Simulation summary

MS2 gives TiPdSi2 (Pmc21) (remark: doubtful: it includes the strain energy of another functional's geometry) a formation energy of -0.37 eV/atom.
DFT-PBEsol gives a neutral Cu interstitial in rock-salt NaCl (Fm-3m) (32-atom cell, Na-rich) (remark: doubtful: it includes the strain energy of another functional's geometry) a formation energy of 3.85 eV.
DFT-HSE06 predicts that a niobium substitutional on zirconium in ordered Hf0.5Zr0.5S2 (P-3m1) (sublattice concentration 1/9) has a calculated gap between filled and empty levels of 0.692 eV and a largest spin moment on one atom of 0.589 μB.
DFT-PBEsol predicts that Ca4F6BrCl (Pm) has a formation energy of -3.51 eV/atom.
WC predicts that the (001) surface of Nb5Se2S2 (C2/m) (20.8 Å film) has a density of states within about 0.2 eV of the Fermi level of 0.567 states/eV per atom.
DFT (LDA) gives Zn substituting for Al in AgAlSSe (R3m) (under +3% of biaxial strain in the (0001) plane (on the ordered crystal's own axes), 7.69% Zn) a calculated gap between filled and empty levels of 0.000 eV.
DFT-PBE predicts that the (010) surface of ordered AlP0.5As0.5 (Cm) (thickness t = 11.9 Å) has an ionization energy of 5.50 eV.
DFT-r2SCAN gives the (110) surface of ScTaFeCo (P4mm) (thickness t = 6.5 Å) (remark: doubtful) a spin polarisation near the Fermi level of -19.53 %.
MS2 predicts that Zr2SiGe (P21/m) has a density of states within about 0.4 eV of the Fermi level of 0.303 states/eV per atom.
PBE+D3 gives the (11-20) surface of magnesium phosphide (Mg3P2) (P-3m1) (thickness t = 12.4 Å) (remark: doubtful: it includes the strain energy of another functional's geometry) a surface energy of 1.12 J/m2.
DFT (LDA) gives the (001) surface of α-cristobalite silica (thickness t = 8.6 Å) an ionization energy of 8.18 eV. When SiO2 (amorphous) is measured, the ionisation energy is 9.4 eV.
PBE+D3(BJ) predicts that ordered GaSe0.5S0.5 (P-3m1) has a lattice constant a of 3.680 Å, a lattice constant c of 15.66 Å, a density of 4.529 g/cm³, a mean distance to the nearest neighbour of 2.408 Å and a mean spacing of the layers of 7.831 Å.
DFT-r2SCAN predicts that ordered Hf0.5Zr0.5O2 (C2/m) has a formation energy of -3.73 eV/atom.
DFT-PBE predicts that Si6Ge5Sn (P3m1) has a shear modulus (Hill average) of 45.93 GPa, a Young's modulus (Hill average) of 112.5 GPa, an elastic constant C11 of 130.9 GPa, an elastic constant C12 of 39.96 GPa and an elastic constant C13 of 30.92 GPa.
MACE-MPA-0 (machine-learned potential) predicts that an antimony substitutional on tin in ordered Sn0.375Si0.125Ge0.5 (P-43m) (sublattice concentration 1/12) has a substitution energy of 0.21 eV.
DFT-r2SCAN gives HgZn3TeSe3 (Cm) a volume of 25.8 Å³/atom.
PW91 predicts that the (110) surface of NaCl-type sodium iodide (thickness t = 11.3 Å) (remark: doubtful: it includes the strain energy of another functional's geometry) has a surface energy of 0.19 J/m2.
r2SCAN+rVV10 gives Mg4Ir10CoNiB4 (P4/m) (remark: doubtful: it includes the strain energy of another functional's geometry) a formation energy of -0.41 eV/atom.
GLLB-SC gives W2SSe3 (P2/m) (remark: doubtful) a mean electron effective mass of 0.47 m_e.
DFT-PBE predicts that the (001) surface of CaMgO4 (P2_1/c) (thickness t = 10.3 Å) has an ionization energy of 4.45 eV.
DFT-r2SCAN predicts that SnCSi6 (Pm) (remark: doubtful: the cell and its end members may not have kept one structure) has an energy of mixing from SnSi3 and CSi3 in the P21/m structure of -256.8 meV/atom.
PET-OMAD-S (machine-learned potential) predicts that Ru3Rh (Pm-3m) has a volume of 13.4 Å³/atom.
r2SCAN+SOC predicts that ScSbGa2YN5 (Imm2) (remark: doubtful: it includes the strain energy of another functional's geometry) has a formation energy of -0.62 eV/atom.
DFT-PBE predicts that the (110) surface of LaSO (Cmce) (thickness t = 5.4 Å) has a surface energy of 0.81 J/m2.